DFT results

Compound, Space group, System, Theory, Remark, Formation energy [eV]
SrCeO3, P3m1, "neutral O vacancy (9-fold site), 45-atom cell, from the pure elements", SevenNet-l3i5 (machine-learned potential), -, 3.19
SnSi5, "P21/m, monoclinic", "neutral missing Si atom (site 1 of 5), in the tin-rich limit, using a cell of 24 atoms", PET-OMAD-S (machine-learned potential), -, 2.05
gray elemental selenium, -, "neutral H in an interstitial position, 27-atom supercell, referenced to the pure elements", PBE+D3(BJ), doubtful: it relaxed to a cell whose proportions differ from the given one's by over 8%, 1.04
ordered AlP0.2As0.6Sb0.2, "R3m, rhombohedral", "neutral missing As atom (site 1 of 3), 70-atom supercell, referenced to the pure elements", DFT-PBEsol, doubtful, 4.01
BaHg2Si2Se7, "Pc, monoclinic", "neutral Ba self-interstitial, 24-atom supercell, referenced to the pure elements", PBE+D3, doubtful: it includes the strain energy of another functional's geometry, -2.81
L10 PtPd, -, "neutral Pd-on-Pt antisite defect, biaxially strained by -0.5% in the (001) plane, supercell of 32 atoms, palladium-rich", DFT (LDA), doubtful: it includes the strain energy of another functional's geometry, 0.01
rutile-type ruthenium oxide, -, "neutral C in an interstitial position, in the ruthenium-rich limit, using a cell of 24 atoms", DFT (LDA), doubtful: it includes the strain energy of another functional's geometry, 2.37
A15 Mo3Ga, "Pm-3n, cubic", "neutral missing Mo atom, in the molybdenum-rich limit, using a cell of 32 atoms", DFT-PBE, -, 2.94
Na4BaS2Br2, "P4/mmm, tetragonal", "neutral H in an interstitial position, 36-atom supercell, referenced to the pure elements", PBE+D3(BJ), doubtful: it includes the strain energy of another functional's geometry, 1.64
Li2RhGa, "F-43m, cubic", "neutral missing Li atom (next to 4 Ga and 4 Li), 32-atom supercell, referenced to the pure elements", DFT-PBEsol, -, 1.15
Zn3SSe2, "P3m1, trigonal", "neutral Cu in an interstitial position, 24-atom supercell, referenced to the pure elements", DFT (r2SCAN), doubtful: it includes the strain energy of another functional's geometry, 2.76
TiWAl6, "C2/m, monoclinic", "neutral W-on-Al antisite defect (next to 8 Al, 1 Ti and 3 W), 24-atom supercell, referenced to the pure elements", MACE-MPA-0 (machine-learned potential), -, 1.37
Ni7Ag, "Fm-3m, cubic", "neutral Ag-on-Ni antisite defect (next to 2 Ag and 10 Ni), in the nickel-rich limit, using a cell of 32 atoms", DFT (r2SCAN), -, -0.56
Si2GeSn, P3m1, "neutral H interstitial, 32-atom cell, from the pure elements", DFT (LDA), -, 0.70
Rb, P1, "neutral Rb vacancy (site 2 of 8), 24-atom cell, from the pure elements", DFT-PBE, -, 0.21
half-Heusler YNiBi, "F-43m, cubic", "neutral N in an interstitial position, 24-atom supercell, referenced to the pure elements", DFT (r2SCAN), doubtful: it includes the strain energy of another functional's geometry, 1.68
TaWSSe3, "P3m1, trigonal", "neutral missing Ta atom, 24-atom supercell, referenced to the pure elements", r2SCAN+D3(BJ), -, 3.99
SC16 aluminium arsenide, -, "neutral As-on-Al antisite defect, in the aluminum-rich limit, using a cell of 32 atoms", DFT (r2SCAN), doubtful: it includes the strain energy of another functional's geometry, 2.62
TiPtSe4, P-3m1, "neutral Se vacancy (next to 3 Pt), 24-atom cell, from the pure elements", PBE+D3(BJ), -, 1.95
AgO, I41/a, "neutral Ag vacancy (2-fold site), 32-atom cell, Ag-rich", PET-MAD-S 1.6 (machine-learned potential), -, 1.33
Cd5S2SeTe2, Cm, "neutral S vacancy (site 2 of 2), 30-atom cell, from the pure elements", AM05, doubtful: it includes the strain energy of another functional's geometry, 2.53
HgZn7S6Se2, Cm, "neutral S vacancy (site 6 of 6), 32-atom cell, from the pure elements", DFT-PBEsol, doubtful: it includes the strain energy of another functional's geometry, 3.76
PdPtGe, "P1, triclinic", "neutral missing Pt atom (site 2 of 3), 27-atom supercell, referenced to the pure elements", DFT (r2SCAN), doubtful: it includes the strain energy of another functional's geometry, 0.51
scheelite-type strontium molybdate(VI), "I41/a, tetragonal", "neutral O self-interstitial, 24-atom supercell, referenced to the pure elements", DFT (r2SCAN), -, 1.38